Computed values

PBEsol run on MgTl2SiSe4 (I-42m) (remark: without LO-TO splitting) finished: maximum zone-center phonon frequency (no LO-TO splitting) = 403 cm⁻¹
PET-MAD-S 1.6 (machine-learned potential) run on AlZnMgCa (F-43m), pressure: 1.5 GPa (remark: without LO-TO splitting) finished: maximum zone-center phonon frequency (no LO-TO splitting) = 262 cm⁻¹
PBEsol run on WCo2Ni (P4/mmm) (remark: without LO-TO splitting) finished: maximum zone-center phonon frequency (no LO-TO splitting) = 258 cm⁻¹
PET-MAD-S 1.6 (machine-learned potential) run on ordered CdS0.75Se0.25 (I4/mmm) (remark: without LO-TO splitting) finished: maximum zone-center phonon frequency (no LO-TO splitting) = 258 cm⁻¹
r²SCAN run on BeHgCd2S4 (Pmm2) (remark: without LO-TO splitting) finished: maximum zone-center phonon frequency (no LO-TO splitting) = 513 cm⁻¹
HSE06 run on vanadium(II) selenide (P63/mmc), -0.8% (0001) biaxial strain (remark: not the ground state; without LO-TO splitting) finished: maximum zone-center phonon frequency (no LO-TO splitting) = 263 cm⁻¹
PBEsol run on molybdenum diarsenide (C2/m) (remark: without LO-TO splitting) finished: maximum zone-center phonon frequency (no LO-TO splitting) = 307 cm⁻¹
rVV10 run on PNO2F6 (Cmmm), pressure: 1.5 GPa (remark: without LO-TO splitting) finished: maximum zone-center phonon frequency (no LO-TO splitting) = 2326 cm⁻¹
r²SCAN run on Ag2LiAsSe4 (I-4) (remark: without LO-TO splitting) finished: maximum zone-center phonon frequency (no LO-TO splitting) = 348 cm⁻¹
r²SCAN run on CdZnO2 (I-42d) (remark: without LO-TO splitting) finished: maximum zone-center phonon frequency (no LO-TO splitting) = 533 cm⁻¹
PBEsol run on AuCd-type IrMo, under uniaxial strain of -1% in the [001] direction (remark: without LO-TO splitting) finished: maximum zone-center phonon frequency (no LO-TO splitting) = 234 cm⁻¹
PBEsol run on ScInO2 (R-3m) (remark: without LO-TO splitting) finished: maximum zone-center phonon frequency (no LO-TO splitting) = 598 cm⁻¹
PBEsol run on InAuPtBa (R3m) (remark: without LO-TO splitting) finished: maximum zone-center phonon frequency (no LO-TO splitting) = 171 cm⁻¹
r²SCAN run on ZnCd5S5Te (Cm) (remark: without LO-TO splitting) finished: maximum zone-center phonon frequency (no LO-TO splitting) = 332 cm⁻¹
HSE06 run on IrSr2O3 (Immm) (remark: without LO-TO splitting) finished: maximum zone-center phonon frequency (no LO-TO splitting) = 811 cm⁻¹
PBEsol run on Mo2Si (I4/mcm), [100]–[001] shear strain: +3.6% (remark: without LO-TO splitting) finished: maximum zone-center phonon frequency (no LO-TO splitting) = 485 cm⁻¹